First-principles data

Calculations on cubic Ac3Ba [Pm-3m] with DFT (PBE) yield a net magnetic moment μ of 0.00 Bohr magnetons per atom.
Calculations on monoclinic Cu10K2S7 [C2] with DFT (r2SCAN) yield a net magnetic moment μ of 0.00 Bohr magnetons per atom.
Calculations on tetragonal BiPb2F7 [I4] with DFT (r2SCAN) yield a net magnetic moment μ of 0.00 Bohr magnetons per atom.
Calculations on monoclinic potassium fluorozirconate [C2/c] with DFT (r2SCAN) yield a net magnetic moment μ of 0.00 Bohr magnetons per atom.